Computed values

| compound | case | theory | remark | initial-state Ga 2p binding-energy shift with respect to the pristine crystal [eV] |
|---|---|---|---|---|
| As1 Ga1 | Mg–Si defect pair (Mg_{Ga}–Si_{As}), charge 0, atom: Ga with 1 Si at 2.38 Å and 3 As at 2.45 to 2.51 Å, 2.4 Å from the defect | r2SCAN ΔSCF | such values missed their lab check, which had only other elements; one k-point can split like atoms by about 0.3 eV | -0.16 |